At the r2SCAN level, Hf2Ni2Pd [P4/mbm] shows a reflectance trough wavelength of 410 nm and a reflectance at the dip minimum of 44 %.

According to r2SCAN, orthorhombic AlIr₆Sc₅ [Immm, No. 71] has a reflectance trough wavelength of 400 nm and a reflectance at the dip minimum of 31 %.

At the r2SCAN level, trigonal CuMg₆Rh₂ [P-3m1, No. 164] shows a reflectance trough wavelength of 560 nm and a reflectance at the dip minimum of 51 %.

At the r2SCAN level, rhombohedral AuCa₄Pt₂ [R-3m, No. 166] shows a reflectance trough wavelength of 580 nm and a reflectance at the dip minimum of 41 %.

According to r2SCAN, trigonal AlGa₂Ni₃ [P-3m1, No. 164] has a reflectance trough wavelength of 610 nm and a reflectance at the dip minimum of 32 %.

At the r2SCAN level, cubic AsCu₃Se₄ [P-43m, No. 215] shows a reflectance trough wavelength of 540 nm and a reflectance at the dip minimum of 27 %.

At the r2SCAN level, Li2AuSn [F-43m] shows a reflectance trough wavelength of 520 nm and a reflectance at the dip minimum of 6 %.

According to r2SCAN, tetragonal CaGe₃La₂Pd₄ [P-4m2, No. 115] has a reflectance trough wavelength of 410 nm and a reflectance at the dip minimum of 39 %.

At the r2SCAN level, Y3MgCu4 [R-3m] shows a reflectance trough wavelength of 430 nm and a reflectance at the dip minimum of 31 %.

At the r2SCAN level, monoclinic OP₂S₃Sc₆ [C2/m, No. 12] shows a reflectance trough wavelength of 550 nm and a reflectance at the dip minimum of 18 %.

At the r2SCAN level, trigonal Al₂La₂NiPd₃ [P3m1, No. 156] shows a reflectance trough wavelength of 480 nm and a reflectance at the dip minimum of 41 %.

According to r2SCAN+rVV10, hexagonal AsNi₂Te₂ [P6₃/mmc, No. 194] has a reflectance trough wavelength of 620 nm and a reflectance at the dip minimum of 59 %.